Computed values

* Y3Ni2RhSb3 (100) surface [Imm2, #44], non-spin-polarized: PBEsol E_surf 1.33 J/m^2
* ReAlSi (102) surface [P4/nmm, #129]: r2SCAN E_surf 2.62 J/m^2
* Cs4Li4Cu2Ga2Se5S3 (01-1) surface [P1, #1]: r2SCAN E_surf 0.39 J/m^2
* Zr3TlB5 (0001) surface [R-3m, #166]: r2SCAN E_surf 0.41 J/m^2
* Nowotny–Juza LiMgAs (111) surface: r2SCAN (remark: may be polar) E_surf 0.73 J/m^2
* Y5Ni10Al2 [Cm], (20-1) surface, no spin: r2SCAN E_surf 1.59 J/m^2
* Mn5Co24 (100) surface [I-43m, #217]: r2SCAN E_surf 2.41 J/m^2
* LiAg3Ta4O12 (10-1) surface [Pm, #6]: r2SCAN E_surf 0.94 J/m^2